{"formula": "(21-34)-oriented La3O6Rh surface", "sg": "No. 148", "xc": "r2SCAN", "ionization potential [eV]": 2.96}
{"formula": "Ti3NbPb2C2", "sg": "P3m1", "xc": "r²SCAN+rVV10", "bulk modulus [GPa]": 130}
{"formula": "O5Sc2Sn", "sg": "No. 63", "xc": "HSE06", "calculated band gap [eV]": 5.33}
{"formula": "wolframite-type MnMoO4", "xc": "r2SCAN", "bulk modulus [GPa]": 130}
{"formula": "Mg32PbRh31Si32", "sg": "No. 8", "xc": "r2SCAN", "volume [Å³ per atom]": 15.5}
{"formula": "Fe5Ge", "sg": "P-3m1", "xc": "r2SCAN", "elongation of the equilibrium shape": 1, "flatness of the equilibrium shape": 1.04, "mean surface energy of the equilibrium shape [J/m²]": 2.10, "formation energy of a 5 nm particle [eV per atom]": 0.140, "sphericity of the equilibrium shape": 0.97}
{"formula": "Ga4Ti2Zr", "sg": "No. 139", "xc": "r2SCAN", "energy of formation [eV per atom]": -0.58}
{"formula": "LuCoO3 perovskite", "sg": "Pnma", "xc": "r2SCAN", "energy of formation [eV per atom]": -2.59}